First-principles data

formula & symmetry & system & functional & remark & ³¹P Fermi contact hyperfine constant [MHz] & ³¹P anisotropic hyperfine coupling constant b (A∥ = a + 2b) [MHz] \\
\hline
zinc-blende InP & F-43m & In on P's site, charge +1, spin 3/2, about Td symmetry, nucleus: P with 4 In at 2.54 to 2.56 Å, 4.24 Å from the atom with the most spin, mean of 12 alike & r2SCAN on HSE06 geometries & the isotropic part lacks core polarization & 25.1 & 7.65 \\
zinc-blende GaP & F-43m & Pt on Ga's site, charge +1, spin 1, about Cs symmetry, nucleus: P with 4 Ga at 2.36 to 2.37 Å, 5.93 Å from the atom with the most spin, mean of 3 alike & DD-PBE0 on HSE06 geometries & the ground state is unsure; the isotropic part lacks core polarization & 20.6 & 4.78 \\